First-principles data

InGaCuO4 (space group R3m, No. 160), [11-20] axis strained uniaxially by +1.5% by PBE → mean transverse normal strain -0.626 %
HfTi2Nb2N5 (space group R3m, No. 160), [0001] axis strained uniaxially by -2% by PBE → mean transverse normal strain 0.620 %
CdZnTe2 (space group P-4m2), +1.6% uniaxial strain along [001] by PBE → mean transverse normal strain -0.587 %
Sr2TiNbO6 (space group P4/mmm), -1.6% uniaxial strain along [001] by PBEsol → mean transverse normal strain 0.330 %
Fe5Co2Pt2Ni (space group P4/mmm), +2% uniaxial strain along [110] by PBEsol → mean transverse normal strain -0.647 %
Li7TaO6 (space group R3), -1% uniaxial strain along [0001] by LDA → mean transverse normal strain 0.306 %
Co4Hf4Si7 (space group I4/mmm, No. 139), [001] axis strained uniaxially by +2% by PBEsol → mean transverse normal strain -0.365 %
Sn3C2Ge (space group I-4m2, No. 119), [110] axis strained uniaxially by +1% by PBEsol → mean transverse normal strain -0.326 %
NbRu4MoC6 (space group P-6m2, No. 187), [0001] axis strained uniaxially by +4.5% by PBEsol → mean transverse normal strain -1.114 %
WMoN (space group I4_1md, No. 109), [110] axis strained uniaxially by +1% by PBEsol → mean transverse normal strain -0.324 %
Sr2CuO2I2 (space group I4/mmm, No. 139), [110] axis strained uniaxially by -1.6% by PBE+D3(BJ) → mean transverse normal strain 0.503 %
CoAg3Cu2Sn6 (space group P-3m1, No. 164), [11-20] axis strained uniaxially by +1% by PBEsol → mean transverse normal strain -0.404 %
LaLuAl2O6 (space group R32, No. 155), [0001] axis strained uniaxially by +2% by PBEsol → mean transverse normal strain -0.353 %
AlB2-type HfB2, [0001] axis strained uniaxially by -1.6% by r2SCAN → mean transverse normal strain 0.303 %
Pd5NiTe6 (space group P-3m1, No. 164), [0001] axis strained uniaxially by -1.5% by PBE → mean transverse normal strain 0.483 %
HgCdSTe (space group P3m1, No. 156), [11-20] axis strained uniaxially by +1.5% by PBEsol → mean transverse normal strain -0.544 %
Li8PbO6 (space group R-3), +0.8% uniaxial strain along [0001] by PBEsol → mean transverse normal strain -0.177 %
Pb4SnS3Te2 (space group I4mm, No. 107), [110] axis strained uniaxially by +2% by LDA → mean transverse normal strain -0.159 %
Cu2In2Se3S (space group C2, No. 5), [010] axis strained uniaxially by +0.8% by PBE (remark: doubtful) → mean transverse normal strain -0.274 %
W2Ni3Si (space group P6_3/mmc, No. 194), [0001] axis strained uniaxially by -1% by PBE → mean transverse normal strain 0.273 %
Si2CGe (space group P3m1, No. 156), [1-100] axis strained uniaxially by +0.75% by PBEsol → mean transverse normal strain -0.183 %
In5GaN6 (space group P3m1), -0.5% uniaxial strain along [0001] by PBE → mean transverse normal strain 0.135 %
Li2TiWO6 (space group R3, No. 146), [0001] axis strained uniaxially by -2.4% by PBE → mean transverse normal strain 0.601 %
HfO2 (space group P4_2/nmc, No. 137), [001] axis strained uniaxially by -1.2% by PBEsol → mean transverse normal strain 0.138 %